r2SCAN+rVV10 predicts that t-phase (P42/nmc) ZrO2 with La and Ga dopants on 3.12% and 3.12% of the cation sites and compensating vacancies on 1.56% of the O sublattice (fully relaxed, single Zr30LaGaO63 SQS) has a mean BEC of La of 4.25 e, a mean BEC of Zr of 5.41 e, a mean BEC of Ga of 3.27 e and a mean BEC of O of -2.70 e.

r2SCAN+rVV10 gives Pca2₁ Hf0.5Zr0.5O2 with 12.5% La on cation sites, compensated by vacancies on 3.12% of O sites ((001) film, εxx = εyy = 0%, single SQS cell (Hf14Zr14La4O62)) a mean BEC of La of 4.26 e, a mean BEC of Hf of 5.24 e, a mean BEC of Zr of 5.24 e and a mean BEC of O of -2.64 e.

r2SCAN+rVV10 gives Pca2₁ Hf0.5Zr0.5O2 with 6.25% La on cation sites, compensated by vacancies on 1.56% of O sites ((001) film, εxx = εyy = +3%, single SQS cell (Hf15Zr15La2O63)) a mean BEC of La of 4.25 e, a mean BEC of Hf of 5.23 e, a mean BEC of Zr of 5.28 e and a mean BEC of O of -2.64 e.

r2SCAN+rVV10 predicts that P42/nmc tetragonal Hf0.5Zr0.5O2:(La,F), La on 6.25% of cation sites, F on 3.12% of anion sites (fully relaxed, single Hf15Zr15La2O62F2 SQS) has a mean BEC of La of 4.21 e, a mean BEC of Hf of 5.28 e, a mean BEC of Zr of 5.37 e, a mean BEC of O of -2.66 e and a mean BEC of F of -1.57 e.

r2SCAN+rVV10 gives polar orthorhombic (Pca2_1) Hf0.5Zr0.5O2, La on 6.25% of cation sites, Sc on 6.25% of cation sites, compensating O vacancies on 3.12% of O sites (fully relaxed, single Hf14Zr14La2Sc2O62 SQS) (remark: the polar phase is strongly distorted) a mean BEC of La of 4.22 e, a mean BEC of Hf of 5.19 e, a mean BEC of Zr of 5.29 e, a mean BEC of Sc of 3.99 e and a mean BEC of O of -2.63 e.

r2SCAN+rVV10 gives vacancy-compensated monoclinic P21/c ZrO2 (12.5 cation% La, 3.12% of O sites vacant) with the dopants in successively filled adjacent cation layers perpendicular to [010] of the polar phase (fully relaxed Zr28La4O62 supercell) a mean BEC of La of 4.30 e, a mean BEC of Zr of 5.26 e and a mean BEC of O of -2.65 e.

r2SCAN+rVV10 gives monoclinic (P21/c) ZrO2 with La on 6.25% of the cation sites, Al on 6.25% of the cation sites and compensating vacancies on 3.12% of the O sites (stress-free, one quasi-random Zr28La2Al2O62 cell) a mean BEC of La of 4.26 e, a mean BEC of Zr of 5.23 e, a mean BEC of Al of 3.35 e and a mean BEC of O of -2.61 e.

r2SCAN+rVV10 predicts that tetragonal (P42/nmc) HfO2 with La on 6.25% of the cation sites and compensating vacancies on 1.56% of the O sites (clamped to the polar phase's (001) plane at -3% biaxial strain, in its own lowest orientation, one quasi-random Hf30La2O63 cell) (remark: the tetragonal cell is distorted, and is tetragonal only on average) has a mean BEC of La of 4.26 e, a mean BEC of Hf of 5.24 e and a mean BEC of O of -2.63 e.

r2SCAN+rVV10 predicts that polar orthorhombic (Pca2_1) HfO2, La on 6.25% of cation sites, Ce on 3.12% of cation sites, compensating O vacancies on 1.56% of O sites (fully relaxed, single Hf29La2CeO63 SQS) has a mean BEC of La of 4.29 e, a mean BEC of Hf of 5.20 e, a mean BEC of Ce of 5.40 e and a mean BEC of O of -2.62 e.

r2SCAN+rVV10 gives monoclinic (P21/c) ZrO2 with La on 6.25% of the cation sites and compensating vacancies on 1.56% of the O sites (clamped to the polar phase's (001) plane at -1% biaxial strain, in its own lowest orientation, one quasi-random Zr30La2O63 cell) a mean BEC of La of 4.35 e, a mean BEC of Zr of 5.29 e and a mean BEC of O of -2.66 e.

r2SCAN+rVV10 gives polar orthorhombic (Pca2_1) ZrO2, La on 6.25% of cation sites, Gd on 6.25% of cation sites, compensating O vacancies on 3.12% of O sites (fully relaxed, single Zr28La2Gd2O62 SQS) (remark: the polar phase is strongly distorted) a mean BEC of La of 4.30 e, a mean BEC of Zr of 5.32 e, a mean BEC of Gd of 4.05 e and a mean BEC of O of -2.67 e.

r2SCAN+rVV10 predicts that monoclinic (P21/c) ZrO2 with La on 12.5% of the cation sites, Ce on 6.25% of the cation sites and compensating vacancies on 3.12% of the O sites (stress-free, one quasi-random Zr26La4Ce2O62 cell) has a mean BEC of La of 4.31 e, a mean BEC of Zr of 5.26 e, a mean BEC of Ce of 5.39 e and a mean BEC of O of -2.66 e.